DFT results

With rev-vdW-DF2, we obtain for the reaction Ru(PF3)* → Ru* + PF3* on Ru(0001) precovered with 5.9 CO per nm² (periodic surface cell of 1.02 square nanometres) (remark: this method missed its lab check on clean surfaces' barriers; a bond is so stretched that an adsorbate may be little more than its pieces; a ligand is bound by another atom than usual) an activation energy (Ea) relative to the adsorbed reactant state of 0.32 eV.
With rev-vdW-DF2, we obtain for the reaction C6H6* → cyclo[CCHCHCHCHCH]* + H* on Si-terminated Mo3Si(110) precovered with 17.7 Si per nm² (periodic surface cell of 1.35 square nanometres) (remark: this method missed its lab check on clean surfaces' barriers; the search may have missed a lower arrangement of the layer) an activation energy (Ea) relative to the adsorbed reactant state of 1.09 eV, a saddle-point energy with respect to the gaseous reactant of 0.46 eV and a ΔΔE_TS (covered − clean, each vs. gas phase) of -0.03 eV.